Simulation summary

rock-salt BaO in Fm-3m, (001) surface, 14.0 Å film
functional: GGA-PBEsol
surface energy σ: 0.4 J m⁻²